{"formula": "amorphous 1:2:1 indium-gallium-zinc oxide", "case": "Zn atom (neighbours O at 1.86, 1.96, 1.97 and 2.11 Å; nearest metal Zn at 2.68 Å; 3.55 Å from the defect) at interstitial H (charge +1; as a hydroxyl; nearest metals Ga at 2.3 Å, In at 2.6 Å, Ga at 2.8 Å, Ga at 2.8 Å and Ga at 2.9 Å)", "xc": "HSE06 on r²SCAN geometries", "remark": "such values missed their lab check; a learned potential made the glass", "zinc-67 quadrupolar coupling C_Q [MHz]": -29.9, "asymmetry ηQ of the quadrupole coupling tensor": 0.67}
{"formula": "Si-N bond scission by aqueous H₃PO₄ in SiF₃-NHSi(NH₂)₃ (a model cluster for Si3N4)", "case": "associative pathway, 3 additional explicit waters, etchant concentration 1 mol/L", "xc": "r²SCAN-D4/SMD//B3LYP-D4", "remark": "this method missed its lab check; ωB97M-V's Si-N barriers are far below those from measured etch rates", "activation free energy at 25 °C (largest rise from the reactants or any earlier minimum) [kJ/mol]": 28.5, "log10 of the reaction rate per bond in 1/s from the Eyring equation at 25 °C with 1 M etchant": 7.8}
{"formula": "Y₂O₃ (amorphous)", "case": "one He atom, at one cell's bottleneck, in a ring of 3 Y and 3 O atoms, centred 1.92 Å from the nearest atom of the undisturbed glass, closest contact He to O 2.08 Å, at the transition state", "xc": "r²SCAN+rVV10", "remark": "a learned potential made the glass; bonds of the glass change", "highest harmonic vibrational wavenumber of the guest in the rigid glass [1/cm]": 790, "ω_harm of the guest (2nd highest mode, fixed host) [1/cm]": 570}
{"formula": "Si₂Cl₆(ads) → 2 SiCl₃(ads) on NiSi₂(111) (Si-terminated) with a preadsorbed Cl coverage of 7.8 nm⁻²", "case": "simulation cell of 1.15 nm² in the surface plane", "xc": "harmonic transition-state theory on rev-vdW-DF2", "remark": "this method missed its lab check on clean surfaces' barriers; only an estimate, as no saddle converged; may be too fast, as any rise to the separated fragments isn't counted", "200 °C forward rate constant, log10(k/s⁻¹)": -17.4, "300 °C forward rate constant, log10(k/s⁻¹)": -11.9, "400 °C forward rate constant, log10(k/s⁻¹)": -8.0, "log10 of the reactive uptake coefficient at 300 °C, excluding site blocking by the layer": -26.4}
{"formula": "amorphous oxide of Ga and Zn in the atomic ratio 1:2", "case": "H atom (neighbours Ga at 1.65 Å (which has 3 O), Zn at 1.94 Å (3 O); nearest O at 2.70 and 2.75 Å) at an O vacancy holding one H (charge 0; as H on metal; the missing O was bonded to 1 Ga and 3 Zn; nearest metals Zn at 1.7 Å, Zn at 2.0 Å, Zn at 2.1 Å, Ga at 2.2 Å and Zn at 3.3 Å)", "xc": "DFT-r2SCAN", "remark": "a learned potential made the glass; this form is never the stable one in HSE06", "site-projected s spin magnetisation (PAW sphere) [electrons]": 0.022}
{"formula": "amorphous 10:1:1 indium-gallium-zinc oxide", "case": "14 O atoms (those within 4 Å of the defect) at an O vacancy holding one H (charge +1; as H on metal; the missing O was bonded to 1 In, 1 Ga and 1 Zn; nearest metals Ga at 1.8 Å, Zn at 2.0 Å, In at 2.2 Å, In at 3.3 Å and In at 3.7 Å)", "xc": "DFT-r2SCAN", "remark": "not checked against measurements; a learned potential made the glass; the structure isn't a minimum in HSE06; without the cell's charged background, about 0.2 eV higher per unit of positive charge", "mean initial-state O 1s core-level shift (CLS) in binding energy vs. the same atoms without the defect [eV]": 0.14}
{"formula": "bare monoclinic HfO2(-111)", "case": "surface Hf atom (bonded to 6 O, and to O of the adsorbate; 1.3 Å below the adsorbate-free surface's top heavy atom; one of 2 alike) beside intact adsorbed Si(OEt)4, coverage 0.76 per nm²", "xc": "PBEsol ΔSCF on r²SCAN+rVV10 geometries", "remark": "its lab check passed, but had no case like this; its calibration, in a metal, may not carry over; less sure for a transition metal in a compound", "BE(Hf 4f7/2) relative to E_vac of the surface prior to adsorption (single-line experimental calibration) [eV]": 21.43}
{"formula": "outward N diffusion at stepped Rh(211)", "case": "5.6 N/nm² adlayer (4 per cell), initial state: weakest-bound atom at its most stable site up to 2.15 Å deep, final state: at its most stable surface site, others adsorbed throughout", "xc": "rev-vdW-DF2", "remark": "not checked against measurements", "overall classical barrier height (ZPE excluded) [eV]": 0.24, "ZPE correction to the activation energy [eV]": -0.03, "preexponential factor A at 300 °C [s⁻¹]": 8.4e+12}
{"formula": "cubic diamond (carbon)", "case": "V_C-V_C pair, total magnetic moment 1 μB for q = +1 and 2 μB for q = 0", "xc": "DD-r²SCAN", "remark": "the spin is unsure; such values missed their lab check", "emission linewidth at 0 K for electron capture by the +1 charge state [eV]": 0.23, "photoluminescence linewidth at 0 K for recombination of a valence-band hole with the defect in charge state 0 [eV]": 0.20}
{"formula": "divanadium nitride", "sg": "#162", "case": "vacancy-mediated Mo diffusion, occupying the V lattice site, associated with a missing V atom", "xc": "DFT-r2SCAN", "remark": "not checked against measurements; a lower path may be missing; activation energies built on it missed their lab check", "migration barrier within the (001) plane [eV]": 2.73, "upper bound on the barrier to 3D long-range migration, Em [eV]": 3.20, "highest saddle-point energy for solute jumps, relative to the most stable solute–vacancy pair [eV]": 2.58}
{"formula": "amorphous Sc2O3", "case": "one Ar atom, at one cell's bottleneck, in a ring of 4 Sc and 4 O atoms, centred 1.15 Å from the nearest atom of the undisturbed glass, closest contact Ar to O 2.44 Å", "xc": "r²SCAN+rVV10", "remark": "a learned potential made the glass; bonds of the glass change; a lower path may be missing", "distance covered in the barrier-crossing hop [Å]": 3.3, "Δr_max of the glass atoms (initial to final state of the jump) [Å]": 0.5, "saddle-point energy of that single hop relative to its higher-energy endpoint (lower-precision settings) [eV]": 0.53, "activation energy for that single hop out of the deeper well (coarser computational settings) [eV]": 1.18}
{"formula": "gaseous La(SiMe3)Cl2", "case": "name: dichloro(trimethylsilyl)lanthanum", "xc": "ωB97M-V//ωB97X-D3(BJ)", "La 5d contribution to the orbital occupied by the extra electron in the rearranged anion [%]": 51, "La 6s contribution to the orbital occupied by the extra electron in the rearranged anion [%]": 36, "weight of the added electron's orbital outside the occupied free-atom shells after rearrangement of the anion [%]": 12, "rms radius of the added electron's orbital after rearrangement of the anion [Å]": 2.3}
{"formula": "amorphous In-Ga oxide (In:Ga = 1:5)", "case": "O atom (bonded to 1 In and 2 Ga; 3.06 Å from the defect) at interstitial H (charge -1; as H on metal; nearest metals Ga at 1.9 Å, In at 1.9 Å, Ga at 3.0 Å, Ga at 3.2 Å and Ga at 3.5 Å)", "xc": "DFT-r2SCAN", "remark": "such values missed their lab check; a learned potential made the glass; usually not the lowest form at this charge", "¹⁷O quadrupole coupling C_Q (eQV_zz/h) [MHz]": 4.62, "asymmetry ηQ of the quadrupole coupling tensor": 0.58}
{"formula": "clean AlAs(110)", "case": "band of the antisymmetric C-H stretch of CH3 bonded to C (6 modes per cell) at the reacting site after the step AsH2C(CH3)3(g) → AsHC(CH3)3* + H* (at two bonded surface atoms (bare Al and bare As)), 1.4 nm² cell", "xc": "r²SCAN+rVV10", "remark": "not checked against measurements; the product may have lower forms", "infrared intensity I⊥ (per cell, field perpendicular to the surface plane) [km/mol]": 47}
{"formula": "amorphous 3:1:2 indium-gallium-zinc oxide", "case": "O atom (bonded to 4 In; 2.93 Å from the defect) at an O vacancy holding one H (charge +1; as H on metal; the missing O was bonded to 3 In and 1 Ga; nearest metals Ga at 1.9 Å, In at 2.2 Å, In at 2.3 Å, In at 2.7 Å and Zn at 3.0 Å)", "xc": "DFT-r2SCAN", "remark": "such values missed their lab check; a learned potential made the glass", "¹⁷O quadrupole coupling C_Q (eQV_zz/h) [MHz]": -2.35, "asymmetry ηQ of the quadrupole coupling tensor": 0.45}
{"formula": "the gas-phase protolysis ZrCl4 + CH3CH(CH3)OH → Zr(CH3CH(CH3)O)Cl3 + HCl", "xc": "transition-state theory with Eckart tunneling on PBE0-D3(BJ)//ωB97X-D3(BJ)", "remark": "the same calculation in ωB97M-V missed its lab check on rates", "common logarithm of the high-pressure limiting rate coefficient in cm³ molecule⁻¹ s⁻¹ at 100 °C": -13.7, "common logarithm of the high-pressure limiting rate coefficient in cm³ molecule⁻¹ s⁻¹ at 200 °C": -13.9, "common logarithm of the high-pressure limiting rate coefficient in cm³ molecule⁻¹ s⁻¹ at 300 °C": -14.0, "common logarithm of the high-pressure limiting rate coefficient in cm³ molecule⁻¹ s⁻¹ at 400 °C": -14.1}